W$_2$MoS$_4$Te$_2$ [Cm, #8], under uniaxial strain of +1% in the [010] direction / r²SCAN+D3(BJ) / longest distance from Te to its first shell of neighbours 2.714 Å / mean transverse strain -0.195 %
Sc$_7$Ge$_2$Te$_2$ [Imm2, #44], under uniaxial strain of +1.5% in the [001] direction / DFT-r2SCAN / longest distance from Te to its first shell of neighbours 3.081 Å / mean transverse strain -0.422 %
Sn$_5$CdTe$_6$ (tin cadmium telluride) [C2/m, #12], under uniaxial strain of +1% in the [010] direction / DFT-r2SCAN / longest distance from Te to its first shell of neighbours 3.226 Å / mean transverse strain -0.313 %
Ti$_4$MoWSe$_2$Te$_{10}$ [Cm, #8], under uniaxial strain of -1% in the [010] direction / r²SCAN+rVV10 / longest distance from Te to its first shell of neighbours 2.798 Å / mean transverse strain 0.303 %
C5H10N2Te2 [C2/c], at 4 GPa / r²SCAN+D3(BJ) / longest distance from Te to its first shell of neighbours 2.226 Å / change in volume -16.56 %
Cu2TiSeTe2 [Cmc21], -0.5% uniaxial strain along [010] / DFT-r2SCAN / longest distance from Te to its first shell of neighbours 2.911 Å
La$_2$BiTe (lanthanum bismuth telluride) [Cmme, #67], +0.75% biaxial strain parallel to (001) / DFT-r2SCAN / longest distance from Te to its first shell of neighbours 3.332 Å / strain normal to the (001) plane -0.582 %
Sn$_3$Mg$_2$Se$_2$Te$_3$ [Immm, #71], +0.75% biaxial strain parallel to (001) / DFT-HSE06 / longest distance from Te to its first shell of neighbours 3.178 Å / strain normal to the (001) plane -0.461 %
copper(I) telluride [Cmcm, #63] / r²SCAN+D3(BJ) / longest distance from Te to its first shell of neighbours 2.542 Å
ZrTeSe$_4$ [C2/m, #12], +3% biaxial strain parallel to (100) / HSE06+D3 / longest distance from Te to its first shell of neighbours 2.792 Å / strain normal to the (100) plane -1.968 %
Hg$_3$Zn$_3$Se$_4$Te$_2$ [Cm, #8], +1.6% biaxial strain parallel to (100) / DFT-HSE06 / longest distance from Te to its first shell of neighbours 2.809 Å / strain normal to the (100) plane -1.633 %
AgSnGe2Te4 [P2/m], +0.75% uniaxial strain along [010] / DFT-r2SCAN / longest distance from Te to its first shell of neighbours 3.077 Å
HfZr$_2$STe$_5$ [Cm, #8], +0.5% biaxial strain parallel to (001) / r²SCAN+D3(BJ) / longest distance from Te to its first shell of neighbours 2.930 Å / strain normal to the (001) plane -0.354 %
Pd$_3$Te$_8$ (palladium telluride) [R$\bar{3}$, #148], under uniaxial strain of +2.4% in the [0001] direction / DFT-r2SCAN (remark: doubtful) / longest distance from Te to its first shell of neighbours 3.224 Å
Cu$_3$AsTe$_4$ [Pmn2$_1$, #31] / DFT-r2SCAN / longest distance from Te to its first shell of neighbours 2.696 Å
Zn$_5$SeTe$_4$ [Cm, #8], under uniaxial strain of +3% in the [001] direction / DFT-r2SCAN / longest distance from Te to its first shell of neighbours 2.695 Å / mean transverse strain -0.626 %
Cd$_2$Hg$_2$Te$_3$S [P1, #1], under uniaxial strain of -3% in the [001] direction / DFT-HSE06 / longest distance from Te to its first shell of neighbours 2.848 Å / mean transverse strain 1.191 %
β-TeO2 [Pbca], at 6 GPa / HSE06+D3 / longest distance from Te to its first shell of neighbours 2.114 Å / change in volume -12.95 %
HfTaTeSSe$_2$ [C2/m, #12], -0.8% biaxial strain parallel to (010) / r²SCAN+D3(BJ) / longest distance from Te to its first shell of neighbours 2.813 Å / strain normal to the (010) plane 0.198 %
TlRbLi$_2$TeSe [Pm, #6], +1.5% biaxial strain parallel to (001) / DFT-PBEsol / longest distance from Te to its first shell of neighbours 2.896 Å / strain normal to the (001) plane -0.749 %
Pb$_2$HgSnTeSe$_3$ [Pm, #6], at 1.5 GPa / DFT-r2SCAN / longest distance from Te to its first shell of neighbours 3.360 Å / change in volume -3.564 %
Zn$_4$HgSeTe$_4$ [P1, #1], +0.8% biaxial strain parallel to (001) / DFT-HSE06 / longest distance from Te to its first shell of neighbours 2.829 Å / strain normal to the (001) plane -0.743 %
Bi$_5$As$_4$Te [Immm, #71], at 3 GPa / DFT-r2SCAN / longest distance from Te to its first shell of neighbours 3.229 Å / change in volume -4.421 %
AsTe$_2$ [C2/m, #12], under uniaxial strain of -3% in the [100] direction / rev-vdW-DF2 / longest distance from Te to its first shell of neighbours 2.956 Å / mean transverse strain 1.470 %